[PET-MAD-S 1.6 (machine-learned potential)] ClH4K5 (R-3m): G_VRH = 10.83 GPa, Young's modulus E in the Hill approximation = 26.10 GPa, elastic constant C11 = 27.01 GPa, elastic constant C12 = 6.27 GPa, elastic constant C13 = 10.20 GPa, elastic constant C33 = 25.54 GPa
[GGA-PBEsol] AlAsHRb (P6_3mc): G_VRH = 23.20 GPa, Young's modulus E in the Hill approximation = 57.26 GPa, elastic constant C11 = 78.21 GPa, elastic constant C12 = 30.14 GPa, elastic constant C13 = 16.74 GPa
[SevenNet-l3i5 (machine-learned potential)] Co4NiRu (C2/m): G_VRH = 92.67 GPa, Young's modulus E in the Hill approximation = 240.4 GPa, Voigt-Reuss-Hill Poisson ratio ν_VRH = 0.297, speed of sound (longitudinal, polycrystalline) = 5.935 km/s, shear sound speed (polycrystalline) = 3.190 km/s, Debye temperature derived from elastic moduli = 462.9 K
[PET-OMat-S (machine-learned potential)] CoMo2 (I4/mcm): G_VRH = 92.59 GPa, Young's modulus E in the Hill approximation = 246.5 GPa, elastic constant C11 = 351.6 GPa, elastic constant C12 = 201.3 GPa, elastic constant C13 = 177.6 GPa, elastic constant C33 = 369.6 GPa
[MACE-MPA-0 (machine-learned potential)] O4VW (I4_1md) (remark: doubtful: it relaxed to a cell whose proportions differ from the given one's by over 8%): G_VRH = 73.82 GPa, Young's modulus E in the Hill approximation = 194.2 GPa, elastic constant C11 = 328.4 GPa, elastic constant C12 = 51.22 GPa, elastic constant C13 = 132.0 GPa, elastic constant C33 = 294.6 GPa
[SevenNet-0 (machine-learned potential)] CuTi2V3 (R-3m): G_VRH = 41.88 GPa, Young's modulus E in the Hill approximation = 115.0 GPa, elastic constant C11 = 217.1 GPa, elastic constant C12 = 143.7 GPa, elastic constant C13 = 101.9 GPa, elastic constant C33 = 235.6 GPa
[MACE-MPA-0 (machine-learned potential)] CdCu4Hf (F-43m): G_VRH = 52.91 GPa, Young's modulus E in the Hill approximation = 139.1 GPa, elastic constant C11 = 181.4 GPa, elastic constant C12 = 96.64 GPa, elastic constant C44 = 61.40 GPa, Voigt-Reuss-Hill Poisson ratio ν_VRH = 0.314
[PET-OMat-S (machine-learned potential)] IrLiSe2 (P-3m1), pressure: 4 GPa: G_VRH = 45.19 GPa, Young's modulus E in the Hill approximation = 115.5 GPa, elastic constant C11 = 195.4 GPa, elastic constant C12 = 77.46 GPa, elastic constant C13 = 55.32 GPa, elastic constant C33 = 88.17 GPa
[SevenNet-l3i5 (machine-learned potential)] MoMn2Al5 (I4/mmm): G_VRH = 44.33 GPa, Young's modulus E in the Hill approximation = 120.5 GPa, elastic constant C11 = 189.4 GPa, elastic constant C12 = 133.6 GPa, elastic constant C13 = 121.6 GPa, elastic constant C33 = 158.0 GPa
[PET-OMat-S (machine-learned potential)] Mg4MnSe4Te (I-4): G_VRH = 14.09 GPa, Young's modulus E in the Hill approximation = 38.12 GPa, elastic constant C11 = 58.55 GPa, elastic constant C12 = 32.82 GPa, elastic constant C13 = 37.68 GPa, elastic constant C33 = 53.99 GPa
[EAM (force field)] MgFe2Pd9 (I4/mmm), I4/mmm order with 67% unlike pairs: G_VRH = 46.88 GPa, Young's modulus E in the Hill approximation = 129.3 GPa, max. Γ phonon freq. (computed cell) = 393.1 1/cm, total energy with respect to the P4/mmm-ordered phase = 16.11 meV/atom, Voigt-Reuss-Hill Poisson ratio ν_VRH = 0.379, speed of sound (longitudinal, polycrystalline) = 4.827 km/s
[PET-OMAD-S (machine-learned potential)] AlSTe (P2_1/c): G_VRH = 17.77 GPa, Young's modulus E in the Hill approximation = 47.74 GPa, Voigt-Reuss-Hill Poisson ratio ν_VRH = 0.343, speed of sound (longitudinal, polycrystalline) = 4.036 km/s, shear sound speed (polycrystalline) = 1.972 km/s, Debye temperature derived from elastic moduli = 233.2 K
[PET-OMat-S (machine-learned potential)] NiPtRu2Si4 (Amm2): G_VRH = 68.64 GPa, Young's modulus E in the Hill approximation = 184.2 GPa, Voigt-Reuss-Hill Poisson ratio ν_VRH = 0.342, speed of sound (longitudinal, polycrystalline) = 5.667 km/s, shear sound speed (polycrystalline) = 2.780 km/s, Debye temperature derived from elastic moduli = 392.5 K
[PET-OMat-S (machine-learned potential)] Cd3Hg2S4Se (I-4m2): G_VRH = 16.61 GPa, Young's modulus E in the Hill approximation = 44.82 GPa, elastic constant C11 = 76.99 GPa, elastic constant C12 = 27.87 GPa, elastic constant C13 = 43.57 GPa, elastic constant C33 = 61.81 GPa
[r²SCAN] Ca2N4TiZr (P4mm): G_VRH = 29.38 GPa, Young's modulus E in the Hill approximation = 81.99 GPa, elastic constant C11 = 154.4 GPa, elastic constant C12 = 153.3 GPa, elastic constant C13 = 88.99 GPa
[PET-MAD-S 1.6 (machine-learned potential)] C3HfN3Zr5 (Cm): G_VRH = 139.2 GPa, Young's modulus E in the Hill approximation = 344.7 GPa, Voigt-Reuss-Hill Poisson ratio ν_VRH = 0.238, speed of sound (longitudinal, polycrystalline) = 7.158 km/s, shear sound speed (polycrystalline) = 4.195 km/s, Debye temperature derived from elastic moduli = 597.1 K
[MEAM (force field)] Fe3Mn2Ni2 (I4mm): G_VRH = 52.97 GPa, Young's modulus E in the Hill approximation = 143.5 GPa, elastic constant C11 = 268.1 GPa, elastic constant C12 = 87.08 GPa, elastic constant C13 = 139.1 GPa, elastic constant C33 = 210.3 GPa
[GGA-PBEsol] BaSF (C2/m): G_VRH = 23.36 GPa, Young's modulus E in the Hill approximation = 60.52 GPa, Voigt-Reuss-Hill Poisson ratio ν_VRH = 0.295, speed of sound (longitudinal, polycrystalline) = 4.108 km/s, shear sound speed (polycrystalline) = 2.214 km/s
[MACE-MPA-0 (machine-learned potential)] MnNbNi2 (I4/mmm): G_VRH = 71.96 GPa, Young's modulus E in the Hill approximation = 187.2 GPa, elastic constant C11 = 185.2 GPa, elastic constant C12 = 115.3 GPa, elastic constant C13 = 142.6 GPa, elastic constant C33 = 299.0 GPa
[PET-OMat-S (machine-learned potential)] CrPt5 (Cmmm): G_VRH = 78.51 GPa, Young's modulus E in the Hill approximation = 210.5 GPa, Voigt-Reuss-Hill Poisson ratio ν_VRH = 0.340, speed of sound (longitudinal, polycrystalline) = 4.147 km/s, shear sound speed (polycrystalline) = 2.040 km/s, Debye temperature derived from elastic moduli = 276.1 K
[PET-OMat-S (machine-learned potential)] Co3CuNi4 (Cm): G_VRH = 86.42 GPa, Young's modulus E in the Hill approximation = 225.0 GPa, Voigt-Reuss-Hill Poisson ratio ν_VRH = 0.302, speed of sound (longitudinal, polycrystalline) = 5.807 km/s, shear sound speed (polycrystalline) = 3.094 km/s, Debye temperature derived from elastic moduli = 463.8 K
[SevenNet-l3i5 (machine-learned potential)] Cu2ZnSnSe3Te (Cm): G_VRH = 17.99 GPa, Young's modulus E in the Hill approximation = 48.74 GPa, Voigt-Reuss-Hill Poisson ratio ν_VRH = 0.355, speed of sound (longitudinal, polycrystalline) = 3.787 km/s, shear sound speed (polycrystalline) = 1.796 km/s, Debye temperature derived from elastic moduli = 205.3 K
[MACE-MPA-0 (machine-learned potential)] CsAgZnSe2 (Cmme): G_VRH = 7.45 GPa, Young's modulus E in the Hill approximation = 19.54 GPa, Voigt-Reuss-Hill Poisson ratio ν_VRH = 0.311, speed of sound (longitudinal, polycrystalline) = 2.332 km/s, shear sound speed (polycrystalline) = 1.220 km/s, Debye temperature derived from elastic moduli = 129.6 K
[SevenNet-l3i5 (machine-learned potential)] Cu2O4ScY (P-3m1): G_VRH = 31.06 GPa, Young's modulus E in the Hill approximation = 85.44 GPa, elastic constant C11 = 151.3 GPa, elastic constant C12 = 62.62 GPa, elastic constant C13 = 89.89 GPa, elastic constant C33 = 320.6 GPa